ZrIrCu in Cmcm, (100) surface, 6.3 Å film
functional: DFT-r2SCAN
N(E) within ~0.2 eV of E$_{F}$: 0.572 states/eV per atom

Hf$_{6}$N$_{2}$O in P$\bar{3}$1m, trigonal
functional: optB88-vdW
N(E) within ~0.4 eV of E$_{F}$: 0.664 states/eV per atom

Ti3Zn2N in P4132
functional: vdW-DF3-opt2
N(E) within ~0.4 eV of E$_{F}$: 0.921 states/eV per atom

Ge$_{7}$Sn$_{5}$ in Cm, monoclinic, Si incorporated on the Ge sublattice (site 2 of 7), with 14.3% silicon
functional: PBEsol+SOC
N(E) within ~0.4 eV of E$_{F}$: 0.107 states/eV per atom

BaBi$_{3}$ in Pm$\bar{3}$m, cubic, (311) facet, 6.1 Å slab
functional: DFT-r2SCAN
workfunction: 3.38 eV

ordered Hf$_{0.5}$Zr$_{1.5}$CN in Pmm2, orthorhombic
functional: DFT-PBEsol
N(E) within ~0.4 eV of E$_{F}$: 0.235 states/eV per atom

BZr$_{2}$ in R3m, rhombohedral, neutral Zr-site vacancy (site 2 of 4), supercell of 24 atoms
functional: DFT-HSE06
N(E) within ~0.4 eV of E$_{F}$: 0.604 states/eV per atom

Y2Cu2Te in P-6m2
functional: DFT-PBEsol
N(E) within ~0.4 eV of E$_{F}$: 0.644 states/eV per atom

Ga$_{3}$Ge$_{2}$NiSc$_{3}$ in P31m, trigonal, Pb incorporated on the Ge sublattice, on 1 of 6 sublattice sites
functional: DFT-PBEsol
N(E) within ~0.4 eV of E$_{F}$: 0.490 states/eV per atom

VWAl in P3m1, (11-20) surface, 4.3 Å film
functional: DFT-PBEsol
E$_{surf}$: 2.67 J/m2

ordered Sn$_{0.125}$Ge$_{0.5625}$Si$_{0.3125}$ in Cm, monoclinic, Bi incorporated on the Ge sublattice (site 2 of 9), on 1 of 27 sublattice sites
functional: DFT-r2SCAN
ΔE$_{sub}$: 1.66 eV

N$_{8}$Sc$_{5}$Ti$_{3}$ in R$\bar{3}$m, rhombohedral, In incorporated on the Sc sublattice (site 1 of 3), with 20% indium
functional: DFT-HSE06
N(E) within ~0.4 eV of E$_{F}$: 0.192 states/eV per atom

Cd$_{3}$LaMg$_{2}$ in Amm2, orthorhombic
functional: DFT-PBEsol
volume: 23.8 A^3/atom

Nb$_{2}$Ru$_{5}$Ti$_{3}$ in P$\bar{1}$, triclinic, Hf incorporated on the Nb sublattice, on 1 of 6 sublattice sites
functional: DFT-PBEsol
N(E) within ~0.4 eV of E$_{F}$: 0.622 states/eV per atom

ordered InTe$_{0.5}$Se$_{0.5}$ in R$\bar{3}$m, rhombohedral
functional: OFR2
ΔH$_{f}$: -0.43 eV per atom

HfPd14Ag in P4/mmm, neutral Pd vacancy (site 1 of 5), 32-atom cell
functional: DFT-PBEsol
N(E) within ~0.4 eV of E$_{F}$: 1.079 states/eV per atom